First-principles data

formula & system & theory & E_surf [J/m2] \\
\hline
antifluorite Rh₂As & (210) surface plane & r2SCAN & 1.77 \\